Simulation summary

With r²SCAN, we obtain for TaNpTlO₆ (space group Imma, orthorhombic) a net magnetization of 0.00 μB per atom. With r²SCAN+U, we obtain for SrNpVO6 (space group P312) a net magnetization of 0.22 μB per atom.